First-principles data

A neutral vanadium vacancy (Vac_V) (site 2 of 2) in MnV5Si2 [#115] (32-atom cell, chemical potentials of the pure elements) was studied in PBEsol, where its formation energy E_f equals 2.98 eV.

Within HSE06, YbAuSb [P63mc] (remark: doubtful: it includes the strain energy of another functional's geometry) is found to have an E_f of -0.87 eV atom⁻¹.

CdNa2SiSe3S [#8] was studied in HSEsol, where its CBM effective mass equals 0.22 m₀.

As substituting for Sn in Ti3Sn [Pm-3m] (1 in 8) was studied in PBEsol, where its substitutional energy equals -0.74 eV.

Within HSE06, the (11-20) surface of AuCu5Sn6 [R-3] (3.6 Å film) is found to have a work function Φ of 4.37 eV.

A neutral yttrium vacancy (V_Y) (site 3 of 3) in LuY3La2O9 [#156] (45-atom cell, chemical potentials of the pure elements) was studied in SevenNet-l3i5+D3(BJ) (machine-learned potential), where its formation energy E_f equals 12.38 eV.

Within PBEsol, aluminum incorporated on the lead sublattice (Al_Pb) (site 2 of 2) in SnPb3S4 [#65] (1 of 12 replaced) is found to have a unit-cell parameter a of 8.300 Å, a unit cell dimension b of 11.73 Å, a unit cell dimension c of 4.113 Å, an average bond length at the dopant site (6 nearest neighbors) of 2.593 Å and a ΔV/V (per-atom volumes) of -0.639 %.

The (110) surface of Zr4TiZn5 [P4/mmm] (4.6 Å film) was studied in r2SCAN, where its average nearest-neighbor distance ⟨dNN⟩ equals 2.739 Å, its extent of the slab's atomic coordinates along the surface normal equals 3.144 Å and its smallest interatomic separation equals 2.675 Å.